First-principles data

Q: What does PET-OMat-S (machine-learned potential) give for Mg₃CdO₄ [P-4m2]?
A: The second-order elastic constant C44 is 57.11 GPa, the ν_VRH is 0.338, the polycrystalline longitudinal sound velocity is 6.414 km s⁻¹, the shear sound speed (polycrystalline) is 3.171 km s⁻¹ and the Debye temperature derived from elastic moduli is 446.7 K.

Task: estimate the LDA result for TiRh2Ge2 [I4/mmm] (+3% biaxial strain in the (001) plane, other dimensions held).
Answer: density of states N(E) averaged over approximately EF ± 0.2 eV 0.736 states/eV per atom

Q: What does GGA-PBEsol give for chalcopyrite InAgS₂ (-4.5% biaxial strain in the (001) plane, other dimensions held)?
A: The strain-induced change in total energy is 46.17 meV/atom and the average in-plane stress (tensile positive) is -7.521 GPa.

Q: What does GGA-PBEsol give for 33R-SiC [R3m] (+3% biaxial strain in the (0001) plane, other dimensions held)?
A: The theoretical direct gap Eg,dir is 2.934 eV.
In the lab, unstrained SiC (cubic, F-43m) shows a smallest direct gap of 6.0 eV (300 K).

Task: estimate the HSE03 result for LaAgGa6 [P4/mmm].
Answer: theoretical VBM–CBM gap 0.00 eV

Q: What does PBE0 give for AlGaB₂P₄ [Pm] (-2.4% biaxial strain in the (100) plane, other dimensions held) (remark: without LO-TO splitting)?
A: The ω_max(Γ) is 779 cm^-1.

Q: What does PET-MAD-S 1.6 (machine-learned potential) give for ZnPdCaGe [R3m]?
A: The second-order elastic constant C44 is 19.06 GPa, the ν_VRH is 0.332, the polycrystalline longitudinal sound velocity is 4.177 km s⁻¹, the shear sound speed (polycrystalline) is 2.096 km s⁻¹ and the Debye temperature derived from elastic moduli is 255.4 K.

Q: What does GGA-PBEsol give for PbNi₃ [P6₃/mmc] (remark: without LO-TO splitting)?
A: The ω_max(Γ) is 251 cm^-1.